Calculated properties

compound; space group; method; remark; result; measured
FeSb2O6; P1; r2SCAN+U; -; "largest local moment 3.38 μB; net magnetization 0.00 T; FM stabilisation energy against the most favourable competing order -1 meV per magnetic atom"; -
MnTe2; Fd-3m; r2SCAN; -; "largest local moment 3.65 μB; net magnetization 0.42 T; unsigned degree of spin polarisation at EF 65 %; FM stabilisation energy against the most favourable competing order 45 meV per magnetic atom"; MnTe2 (pyrite, Pa-3): ordered moment = 5 μB (for Mn)
LiNi2In; Fm-3m; r2SCAN; -; "largest local moment 0.25 μB; net magnetization 0.09 T; unsigned degree of spin polarisation at EF 32 %; FM stabilisation energy against the most favourable competing order 8 meV per magnetic atom"; -
EuRe2O8; P-3m1; r2SCAN+rVV10; -; "largest local moment 6.54 μB; net magnetization 0.47 T; FM stabilisation energy against the most favourable competing order 1 meV per magnetic atom"; -
Rb2NiPdF6; P63/mmc; r2SCAN+U; -; "largest local moment 1.71 μB; net magnetization 0.00 T; FM stabilisation energy against the most favourable competing order -278 meV per magnetic atom"; -
FeReF7; P1; r2SCAN+U; -; "largest local moment 3.85 μB; net magnetization 0.00 T; FM stabilisation energy against the most favourable competing order -108.3 meV per magnetic atom"; -
MnNi3Ge; P4/nmm; PBE; -; "largest local moment 3.06 μB; net magnetization 0.00 T; unsigned degree of spin polarisation at EF 0.0 %; FM stabilisation energy against the most favourable competing order -322 meV per magnetic atom"; -
NaFeRh2O8; P2/c; r2SCAN+U; the magnetic order is undecided; "largest local moment 3.77 μB; net magnetization 0.00 T; unsigned degree of spin polarisation at EF 0.0 %; FM stabilisation energy against the most favourable competing order -98 meV per magnetic atom"; -
CoMn2HF5; P2/m; r2SCAN+U; the magnetic order is undecided; "largest local moment 4.24 μB; net magnetization 0.74 T; FM stabilisation energy against the most favourable competing order -29 meV per magnetic atom"; -
AgIr(PO4)2; C2/m; r2SCAN; -; "largest local moment 0.56 μB; net magnetization 0.00 T; unsigned degree of spin polarisation at EF 0.0 %; FM stabilisation energy against the most favourable competing order -24 meV per magnetic atom"; -
BaMnO4; I41/a; r2SCAN; -; "largest local moment 0.79 μB; net magnetization 0.13 T; unsigned degree of spin polarisation at EF 100 %; FM stabilisation energy against the most favourable competing order 7 meV per magnetic atom"; -
RbMn4AsSe3; Amm2; r2SCAN+rVV10; -; "largest local moment 4.00 μB; net magnetization 0.00 T; FM stabilisation energy against the most favourable competing order -446 meV per magnetic atom"; -